Compound & Space group & System & Theory & Result \\
\hline
LaScNi$_{4}$ & F-43m & neutral Sc$_{La}$, 24-atom cell & DFT-HSE06 & electronic density of states near the Fermi level (within about 0.4 eV) 0.424 states/eV per atom \\
In$_{2}$B$_{2}$As$_{3}$Sb & Cm & (010) surface plane, 9.3 Å film & r2SCAN+SOC & calculated direct band gap 0.590 eV \\
layered hexagonal MgMoN$_{2}$ & - & - & DFT-HSE06 & calculated widest band gap in the vicinity of the Fermi level 1.218 eV; calculated HOMO-LUMO energy gap ΔE$_{HL}$ 1.218 eV \\
Cd3Hg2Se5 & R3m & (11-20) surface, 8.6 Å film & BEEF-vdW & conduction band minimum below the vacuum level 4.77 eV \\
Rh3Co13 & P-6m2 & - & DFT-PBEsol & electronic density of states near the Fermi level (within about 0.4 eV) 1.181 states/eV per atom; spin polarization near the Fermi level -34.21 %; maximum local spin moment 1.757 μ_B \\
Sc2ZrS3 & P63/mmc & Ti substituting for Zr, 1 in 6 & N12 & electronic density of states near the Fermi level (within about 0.4 eV) 0.517 states/eV per atom \\
CeCoGe$_{3}$ & I4mm & (100) surface plane, 6.4 Å film & PBEsol+SOC & electronic density of states near the Fermi level (within about 0.2 eV) 1.825 states/eV per atom; maximum local spin moment 0.520 μ_B; highest atom-resolved orbital moment m$_{L}$ in absolute value 0.639 μ_B \\
CsNaPo & P4/nmm & (100) surface, 13.4 Å film & DFT-PBEsol & conduction band minimum below the vacuum level 2.44 eV \\